First-principles data

At the DFT (r2SCAN) level, the (101) face of Sn₃Ge (space group P-4m2, No. 115) (SnGe termination above Sn) shows a vacuum work function of 4.49 eV.
According to DFT (r2SCAN), Fe/Sn site exchange in D019 Fe₃Sn (charge: 0) has an E_f (close antisite pair) of 2.05 eV.
According to DFT (r2SCAN), a self-localized electron in Ba₂SrO₃ (space group Immm, No. 71) (remark: no self-trapped carrier was found) has an energy gain upon self-trapping of 0.00 eV.
According to r2SCAN with HSE06 band edges, a Li-for-Zn substitution (Li_Zn) in chalcopyrite-type ZnGeP₂ (in the growth regime where the defect forms most readily) has a formation energy with the Fermi level at midgap of 0.32 eV.
According to DD-RSH-CAM, a Sb-for-Ge substitution (Sb_Ge) in monoclinic CaGe₂O₅ (4a (0, 0, 0)) has a (+/-) transition level above the valence band of 5.76 eV and a (+/-) transition level below the conduction band of 0.61 eV.
At the r2SCAN with HSE06 band edges level, a F-for-O substitution (F_O) in Na₂S₂O₃ (space group P2₁/c, No. 14) (crystallographic site 4e, x/a = 0.16, y/b = 0.7, z/c = 0.12) shows a (0/-) acceptor level above the valence band of 2.95 eV and a (0/-) acceptor level below the conduction band of 2.74 eV.
According to r2SCAN+rVV10 with HSE06 band edges, interstitial H in ZrS2 (space group P63mc) (in the growth that favours it most) (remark: further charges may be stable) has a formation energy with the Fermi level at midgap of 0.74 eV.
According to r2SCAN+rVV10 with HSE06 band edges, a Te antisite on the Hg site (Te_Hg) in MgHgTe₂ (space group I-42d, No. 122) (remark: further charges may be stable) has a ZPL of the conduction-band-to-defect transition (initial charge state +1) of 1.10 eV, a Franck–Condon shift for electron capture at charge +1 of 0.47 eV, an average phonon energy for electron capture in charge state +1 of 16 meV, a lower bound on the HR factor for electron capture at charge +1 of 28.7, a classical electron capture barrier ΔE_b (initial charge +1) of 0.21 eV and a photoluminescence peak energy for radiative recombination of a conduction-band electron with the defect in charge state +1 of 0.63 eV.
According to r2SCAN+rVV10 with HSE06 band edges, F on Se's site in Ge2SeS (space group P21/m) (in the growth that favours it most) has a ΔE_f(q = +1) with the Fermi energy at the VBM of 0.44 eV and a ΔE_f(q = -1) with the Fermi energy at the VBM of 2.32 eV.
At the DFT (r2SCAN) level, the (001) face of B19 TiPd (Ti termination above Pd) shows a mean of the two principal surface stresses (tension positive) of 0.8 N/m.
According to DD-RSH-CAM, a Si-for-N substitution (Si_N) in B1 ScN has a (2+/+) double donor level above the valence band of 0.52 eV, a (2+/+) double donor level below the conduction band of 0.43 eV, a (+/0) donor level above the valence band of 0.71 eV and a (+/0) donor level below the conduction band of 0.24 eV.
At the r2SCAN with HSE06 band edges level, interstitial Ge in Ca5Ge3O11 (space group P-1) (in the growth that favours it most) (remark: further charges may be stable) shows a formation energy with the Fermi level at midgap of 2.63 eV.